Simulation summary

Q: What does DFT-r2SCAN give for Ba₂ZrSnO₆ [#123]?
A: The average electron effective mass is 0.33 m_0.

Task: estimate the OFR2 result for Be₂Zn₃SSe₄ [#160].
Answer: average electron effective mass 0.19 m_0

Task: estimate the DFT-PBEsol result for K₃RbCl₄F₄ [#38].
Answer: average electron effective mass 1.41 m_0

Task: estimate the DFT-r2SCAN result for Mg₂PbS₃ [#164].
Answer: average electron effective mass 0.42 m_0

Q: What does HLE17 give for Mg3Hf2ZrIr3In3 [Imm2] (remark: doubtful)?
A: The average electron effective mass is 0.72 m_0.

Q: What does DFT-PBEsol give for Al₃GaP₂AsSb [#25]?
A: The average electron effective mass is 0.27 m_0.

Q: What does rev-vdW-DF2 give for Ba₄PbTe₅ [#139]?
A: The average electron effective mass is 0.18 m_0.

Task: estimate the DFT-r2SCAN result for Na₄GaCl₅ [#12].
Answer: average electron effective mass 1.47 m_0

Q: What does GLLB-SC give for HfTeS₄ [#12]?
A: The average electron effective mass is 0.40 m_0.

Q: What does DFT-PBEsol give for MgHg₂Zn₂S₅ [#44]?
A: The average electron effective mass is 0.12 m_0.

Task: estimate the DFT-r2SCAN result for kesterite Cu₂CdGeS₄ [#82].
Answer: average electron effective mass 0.14 m_0

Q: What does MGGAC give for YLuAt6 [Amm2]?
A: The average electron effective mass is 0.72 m_0.

Q: What does DFT-r2SCAN give for Na₂CdHfSe₂Te₂ [#42] (remark: doubtful)?
A: The average electron effective mass is 0.48 m_0.

Q: What does DFT-PBEsol give for Li₂ZnGeTe₄ [#121]?
A: The average electron effective mass is 0.21 m_0.

Q: What does DFT-HSE06 give for SiCO₄ [#1]?
A: The average electron effective mass is 0.60 m_0.

Q: What does DFT-r2SCAN give for RbAg₃TeSe [#156]?
A: The average electron effective mass is 0.55 m_0.

Q: What does rev-vdW-DF2 give for SrTeF₆ [#12] (remark: doubtful)?
A: The average electron effective mass is 1.23 m_0.

Task: estimate the rMGGAC result for Ba4PBiO [I4mm].
Answer: average electron effective mass 0.29 m_0

Q: What does N12 give for B₂NP [#156]?
A: The average electron effective mass is 0.42 m_0.

Q: What does r2SCAN+D3(BJ)-ATM give for Rb₄AuHCl₂ [#10] (remark: doubtful)?
A: The average electron effective mass is 0.49 m_0.

Task: estimate the DFT-PBEsol result for MgGa2PbN4 [I-42m].
Answer: average electron effective mass 0.09 m_0

Task: estimate the DFT-r2SCAN result for Zn₂SiGePAs₃ [#1] (remark: doubtful).
Answer: average electron effective mass 0.18 m_0

Q: What does DFT-r2SCAN give for RbIF6 [R-3]?
A: The average electron effective mass is 2.59 m_0.

Task: estimate the r2SCAN+D3(BJ) result for Ga₄TeSe₂S [#6].
Answer: average electron effective mass 0.26 m_0